First-principles data

Task: estimate the r2SCAN+U+rVV10 result for VMoF8 in P-1 (remark: the magnetic order is undecided).
Answer: magnetization M 0.30 Bohr magnetons per atom

Q: What does r2SCAN give for Ni4AlS4 in P-43m?
A: The magnetization M is 0.46 Bohr magnetons per atom.

Q: What does r2SCAN+rVV10 give for yttrium monocarbide (YC) in Cmcm?
A: The magnetization M is 0.09 Bohr magnetons per atom.

Q: What does r2SCAN give for Sr₃SnOS₄ in Pnma?
A: The magnetization M is 0.00 Bohr magnetons per atom.

Q: What does r2SCAN+rVV10 give for ordered Mg₀.₁₂₅Hg₀.₈₇₅Te in F4̄3m?
A: The magnetization M is 0.00 Bohr magnetons per atom.

Q: What does r2SCAN+rVV10 give for TeSO in P2₁?
A: The magnetization M is 0.00 Bohr magnetons per atom.

Q: What does r2SCAN give for Zn₂N in P6̄m2?
A: The magnetization M is 0.00 Bohr magnetons per atom.

Q: What does r2SCAN give for Hf4Ta2C3N2 in R-3m?
A: The magnetization M is 0.00 Bohr magnetons per atom.

Q: What does r2SCAN give for vanadyl phosphate (VPO₅) in C2/m?
A: The magnetization M is 0.00 Bohr magnetons per atom.

Task: estimate the r2SCAN+U result for NiPtGeO₅ in Cc (remark: the magnetic order is undecided).
Answer: magnetization M 0.00 Bohr magnetons per atom

Task: estimate the r2SCAN+rVV10 result for bismuth dioxide (BiO₂) in C2/c.
Answer: magnetization M 0.00 Bohr magnetons per atom

Task: estimate the r2SCAN+U+rVV10 result for PbTiO2 in P4/mmm (remark: the magnetic order is undecided).
Answer: magnetization M 0.00 Bohr magnetons per atom

Task: estimate the r2SCAN result for RaSnWO6 in P-1.
Answer: magnetization M 0.00 Bohr magnetons per atom

Task: estimate the r2SCAN result for Cr3Si-type Nb₃Sb.
Answer: magnetization M 0.00 Bohr magnetons per atom

Task: estimate the r2SCAN result for Cr2Co4P3 in Pnma.
Answer: magnetization M 0.00 Bohr magnetons per atom

Task: estimate the r2SCAN result for Zr₂AgSi in I4/mcm (remark: the magnetic order is undecided).
Answer: magnetization M 0.12 Bohr magnetons per atom

Task: estimate the r2SCAN+rVV10 result for ScNiAs in F4̄3m.
Answer: magnetization M 0.00 Bohr magnetons per atom

Task: estimate the r2SCAN result for EuPtTiTe₅ in P2₁/m (remark: the magnetic order is undecided).
Answer: magnetization M 0.86 Bohr magnetons per atom

Task: estimate the HSE06+D3 result for Ag2RhSiSe5 in P-1.
Answer: magnetization M 0.00 Bohr magnetons per atom

Task: estimate the r2SCAN+rVV10 result for Mg₃Te₂S in P4₂/mmc.
Answer: magnetization M 0.00 Bohr magnetons per atom

Q: What does r2SCAN give for Ca₂LaSe in P4/nmm (remark: the magnetic order is undecided)?
A: The magnetization M is 0.00 Bohr magnetons per atom.

Task: estimate the r2SCAN+rVV10 result for Co₃Ag₃Sb₄ in P3.
Answer: magnetization M 0.00 Bohr magnetons per atom

Task: estimate the r2SCAN result for HoTi₂Al in Pbcm (remark: 4f moments left out; the magnetic order is undecided).
Answer: magnetization M 0.00 Bohr magnetons per atom

Q: What does PBEsol give for NiPd₆InTe in I4/mmm (remark: the magnetic order is undecided)?
A: The magnetization M is 0.00 Bohr magnetons per atom.